Within r2SCAN meta-GGA, BeCr2Se4 (Fd-3m) is found to have a calculated bandgap energy of 1.02 eV.
Within HSE06 hybrid DFT, Cs2ThBi2 (Ibam) is found to have a calculated smallest valence-to-conduction band separation at the same k-point of 1.13 eV.
Within DFT (PBE), Li2BaZnSbAs (C2/m) (spin-unpolarized) is found to have a volume per atom of 23.9 A^3/atom.
Within r2SCAN+U+rVV10, Be2MnI6 (Ibam) is found to have a magnetization M of 0.00 μB/atom.